Simulation summary

| compound | space group | case | method | remark | result |
|---|---|---|---|---|---|
| Ca2AuZn2P3 | P63/mmc | 197Au Mössbauer spectrum | DFT (r2SCAN) | - | quadrupole splitting ΔEQ of Au 6.31 mm/s; principal component of the electric field gradient at the gold site 59.5 ×10²¹ V/m²; ηQ(Au) 0.00 |
| Nb₂Co₂GaSb | I-42d | - | GW (G0W0 from r2SCAN) | - | computed direct band gap 1.02 eV; computed band gap with SOC 1.00 eV; computed direct band gap with SOC 1.00 eV |
| ordered Bi₂Te₁.₅Se₁.₅ | Cm | - | HSE06 + spin-orbit coupling | - | S (undoped, 900 K) -24 uV/K |
| Ta2NiS5 | Cmcm | holes | r2SCAN + spin-orbit coupling | The undoped crystal's own electrons and holes change the coefficient by 10 μV/K or more up to 10²⁰ per cm³ at 300 K, up to 10²⁰ at 600 K and up to 10²¹ at 900 K, and the second set's often at heavier doping and lower temperature too. Those values, of which some even have their sign reversed, hang on the gap, and on giving electrons and holes the same relaxation time. r2SCAN usually makes a gap too narrow. HSE06 gives these bands a gap of 0.46 eV | S at carrier concentration 1e+21 cm⁻³ and T = 300 K 13 uV/K |
| Na₃Ag₃W₂O₆F₆ | R-3 | nickel on the tungsten site, chemical potentials set by the host's decomposition products | r2SCAN with HSE06 band edges | - | formation energy ΔEf with the Fermi level at the center of the bandgap 2.77 eV |
| PbBr₂ (001)/rhombohedral MoS₂ (0001) heterostructure | - | - | r2SCAN+rVV10 with HSE06 band edges | this method missed its lab check | conduction-band edge of the film above that of the substrate 0.78 eV |
| IO₂F | P2₁2₁2₁ | - | r2SCAN+rVV10 | - | rms vibrational amplitude of F in the a direction at 298 K 0.154 Å; root mean square displacement (RMSD) of F along the crystallographic b axis at 298 K 0.120 Å; 298 K rms displacement ⟨u_c²⟩^(1/2) of fluorine atoms 0.130 Å |
| NiRh₄ | Immm | - | DFT (r2SCAN) | - | Curie temp. 231 K; magnetic transition temperature from mean-field theory (MFT) 321 K; paramagnetic Curie temperature θp 313 K; magnon bandwidth 368 meV |
| VRh₈Pt₂ | P-1 | - | DFT (r2SCAN) | - | principal component of the electric field gradient at the platinum site 2.64 ×10²¹ V/m²; ηQ(Pt) 0.78 |
| Ca₈InGa₂ | C2/m | - | DFT (r2SCAN) | - | principal component of the electric field gradient at the indium site 5.36 ×10²¹ V/m²; ηQ(In) 0.46; absolute value of the nuclear quadrupole coupling constant of indium 100 MHz; maximum indium nuclear quadrupole resonance (NQR) frequency 16.4 MHz |
| CrAgAl₂ | P4/mmm | - | r2SCAN + spin-orbit coupling | - | MAE/V 0.25 MJ/m³; MAE 0.092 meV per magnetic atom |
| Sr₂CaN | Immm | - | r2SCAN+rVV10 | - | absolute value of the nuclear quadrupole coupling constant of calcium 9.06 MHz; maximum calcium nuclear quadrupole resonance (NQR) frequency 1.93 MHz; principal component of the electric field gradient at the nitrogen site -0.45 ×10²¹ V/m²; ηQ(N) 0.89; absolute value of the nuclear quadrupole coupling constant of nitrogen 0.224 MHz; maximum nitrogen nuclear quadrupole resonance (NQR) frequency 0.218 MHz |
| PbMn2Br6 | C2/m | - | r2SCAN + spin-orbit coupling | - | MAE/V 0.021 MJ/m³; MAE 0.017 meV per magnetic atom |
| ZnFe2(AsO4)2(OH)2 | P21/c | - | r2SCAN + spin-orbit coupling | - | MAE/V 0.10 MJ/m³; MAE 0.062 meV per magnetic atom |
| Li₃P (10-11)/Bi₂O₂Se (112) heterostructure | - | - | r2SCAN+rVV10 with HSE06 band edges | - | conduction-band edge of the film above that of the substrate 1.38 eV |
| HgZn₂Te₃ | Cc | zinc interstitial | r2SCAN+rVV10 with HSE06 band edges | further charges may be stable | ZPL (e⁻ capture at q = +1) 0.79 eV; E_rel (e⁻ capture at q = +1) 0.16 eV; avg. phonon energy (e⁻ capture at q = +1) 17 meV; peak photon energy emitted if electron capture by the +1 charge state is radiative 0.63 eV; luminescence band width at 300 K for capture of an electron by the defect with charge +1 0.22 eV |
| V3WMn2 | P4/mmm | - | r2SCAN + spin-orbit coupling | - | orbital moment μL of Mn for spins parallel to the c axis 0.014 Bohr magnetons; orbital magnetic moment of manganese with spins along the a axis 0.015 Bohr magnetons |
| Sr2PtGa3Al4 | P-4m2 | - | DFT (r2SCAN) | - | K/G 2.82; sound velocity vT (shear mode) 2.08 km/s |
| Cs₂Li₂US₄ | C2/m | - | r2SCAN+rVV10 | - | centre of gravity of the occupied Cs 5p states with respect to the top of the valence band -9.15 eV; centre of gravity of the occupied U 5f states with respect to the top of the valence band -0.85 eV |
| UI₂Br₄ | P-1 | - | r2SCAN+rVV10 shifted to the HSE06 gap | - | optical absorption coefficient for vertical transitions at a wavelength of 589 nm 6.2 per μm |
| Sc₃AuZn | Cmcm | 197Au Mössbauer spectrum | DFT (r2SCAN) | - | quadrupole splitting ΔEQ of Au -0.06 mm/s |
| VMnNi₆ | P4/mmm | - | r2SCAN + spin-orbit coupling | - | orbital moment μL of Mn for spins parallel to the c axis 0.014 Bohr magnetons; orbital magnetic moment of manganese with spins along the a axis 0.015 Bohr magnetons |
| Hf₃IrAl₃Si₂ | P-62m | - | DFT (r2SCAN) | - | ηQ(Hf) 0.09; principal component of the electric field gradient at the iridium site -2.76 ×10²¹ V/m²; ηQ(Ir) 0.00 |
| FeCoRh6 | P4/mmm | - | r2SCAN + spin-orbit coupling | - | orbital moment μL of Fe for spins parallel to the c axis 0.060 Bohr magnetons; orbital magnetic moment of iron with spins along the a axis 0.064 Bohr magnetons |
| WSe₂ | P-6m2 | electrons | HSE06 + spin-orbit coupling | - | peak thermoelectric power factor per relaxation time at 300 K 17 ×10¹⁰ W/(m K² s); peak thermoelectric power factor per relaxation time at 600 K 52 ×10¹⁰ W/(m K² s); peak thermoelectric power factor per relaxation time at 900 K 85 ×10¹⁰ W/(m K² s) |
| Ag2HgI4 | I-4 | - | r2SCAN+rVV10 | - | principal component of the electric field gradient at the mercury site -2.13 ×10²¹ V/m²; ηQ(Hg) 0.00; absolute value of the nuclear quadrupole coupling constant of mercury 20.0 MHz; maximum mercury nuclear quadrupole resonance (NQR) frequency 9.98 MHz |
| Ba₂AuIn₂ | C2/m | 197Au Mössbauer spectrum | DFT (r2SCAN) | - | quadrupole splitting ΔEQ of Au 2.36 mm/s; principal component of the electric field gradient at the gold site 19.6 ×10²¹ V/m²; ηQ(Au) 0.93 |
| TiPtIn₂ | Cmcm | - | DFT (r2SCAN) | - | principal component of the electric field gradient at the platinum site 21.1 ×10²¹ V/m²; ηQ(Pt) 0.46 |
| TaP (001)/Ca₂SiO₄ (100) Schottky contact | - | - | r2SCAN+rVV10 with HSE06 band edges | this method failed a lab check: a barrier's change between two metals on one substrate | barrier height ΦBn 4.24 eV; barrier height ΦBp 1.69 eV |
| CeNi2Sn2 | I4/mmm | - | DFT (r2SCAN) | - | lowest plasmon excitation energy 13.18 eV; hyperbolic bandwidth 0.00 eV |
| BaIrSn | P21/c | 193Ir Mössbauer spectrum | DFT (r2SCAN) | - | quadrupole splitting ΔEQ of Ir 4.80 mm/s; principal component of the electric field gradient at the iridium site 30.0 ×10²¹ V/m²; ηQ(Ir) 0.47 |
| Ca5Pt2Au2 | Cmce | - | DFT (r2SCAN) | - | principal component of the electric field gradient at the platinum site -17.2 ×10²¹ V/m²; ηQ(Pt) 0.12; principal component of the electric field gradient at the gold site 1.29 ×10²¹ V/m²; ηQ(Au) 0.32; absolute value of the nuclear quadrupole coupling constant of gold 17.1 MHz; maximum gold nuclear quadrupole resonance (NQR) frequency 8.69 MHz |